Calculated properties

- Cs2U2O6BrCl in Pm: r2SCAN formation energy from the elements -2.91 eV per atom
- CsI2KO12Ti2 in C2, No. 5: optPBE-vdW (remark: doubtful: it includes the strain energy of another functional's geometry) formation energy from the elements -1.71 eV per atom
- Al2Co3Ti2 in R3m, No. 160: PBEsol formation energy from the elements -0.15 eV per atom
- ZrSnTe4 in Cmc21, sheet, 1 layer: MS-B86bl (remark: doubtful: it includes the strain energy of another functional's geometry) formation energy from the elements -0.59 eV per atom
- BrI4Na5 in I4/mmm, No. 139: r2SCAN formation energy from the elements -1.65 eV per atom
- Nb2PdSi2 in P4/mbm: SevenNet-l3i5 (machine-learned potential) (remark: doubtful: it relaxed to a cell whose proportions differ from the given one's by over 8%) formation energy from the elements -0.58 eV per atom
- Ba2CuZn in Amm2, No. 38: HSE06 (remark: doubtful: it includes the strain energy of another functional's geometry) formation energy from the elements -0.07 eV per atom
- AuIr2Mg3Y3 in P-62m, No. 189: PBEsol formation energy from the elements -0.65 eV per atom
- CdS4SeZn4 in I-4, No. 82: WC (remark: doubtful: it includes the strain energy of another functional's geometry) formation energy from the elements -0.70 eV per atom
- VTa3NbC5 in R3m: PBEsol formation energy from the elements -0.62 eV per atom
- Mo8Nb3W in Immm, No. 71: r2SCAN formation energy from the elements -0.09 eV per atom
- Br2O4Pb2SnTe in Amm2, No. 38: PBEsol formation energy from the elements -1.21 eV per atom
- AgAlLa4 in P4/mmm, No. 123: r²SCAN-L (remark: doubtful: it includes the strain energy of another functional's geometry) formation energy from the elements -0.19 eV per atom
- MgCdZn2Se4 in Cm: HSE06 formation energy from the elements -0.97 eV per atom
- CaCl6CsMn in C2, No. 5: HSE06 formation energy from the elements -1.89 eV per atom
- Pt5In2Ga in Pbam: GAM formation energy from the elements -0.57 eV per atom
- Ag4Cu2FePd2 in Cm, No. 8: MACE-MPA-0 (machine-learned potential) formation energy from the elements 0.05 eV per atom
- AgS2Y in P3m1, No. 156: LDA (remark: doubtful: it includes the strain energy of another functional's geometry) formation energy from the elements -1.42 eV per atom
- C8NbTi4VW2 in C2/m, No. 12: SOGGA (remark: doubtful: it includes the strain energy of another functional's geometry) formation energy from the elements -0.62 eV per atom
- Al6As5P in Cm, No. 8: PBEsol formation energy from the elements -0.45 eV per atom
- rock-salt silver chloride: TPSS (remark: doubtful: it includes the strain energy of another functional's geometry) formation energy from the elements -0.36 eV per atom [measured: formation enthalpy -127.1 kJ/mol (chlorargyrite, 298.15 K)]
- AlN4Y3 in Pm-3m, No. 221: HSE06 formation energy from the elements -1.46 eV per atom
- BaGa2In6 in P4/mmm, No. 123: HSE06 formation energy from the elements -0.19 eV per atom
- Ge2Mg2S3Te3 in Cm, No. 8: r²SCAN+rVV10 (remark: doubtful: it includes the strain energy of another functional's geometry) formation energy from the elements -0.48 eV per atom
- CoFe6NiPd8 in Cmmm, No. 65: SevenNet-l3i5 (machine-learned potential) formation energy from the elements -0.07 eV per atom
- AgCrSe4Sn in Imma, No. 74: PBEsol (remark: doubtful: it includes the strain energy of another functional's geometry) formation energy from the elements -0.36 eV per atom
- Ca2MgNZn in P4/mmm, No. 123: PET-MAD-S 1.6 (machine-learned potential) formation energy from the elements -0.56 eV per atom
- AlGe2Sb in I-42d, No. 122: PET-OMat-S (machine-learned potential) formation energy from the elements 0.04 eV per atom
- V3Si5Ge in C2: PET-OMat-S (machine-learned potential) formation energy from the elements -0.41 eV per atom
- CsF6H3Tl2 in C2/m, No. 12: PBEsol formation energy from the elements -1.90 eV per atom
- Cs2CaCl2IBr in Cmcm: HSE06 formation energy from the elements -2.18 eV per atom
- Co2Sc5 in C2/c, No. 15: r²SCAN+rVV10 (remark: doubtful: it includes the strain energy of another functional's geometry) formation energy from the elements -0.16 eV per atom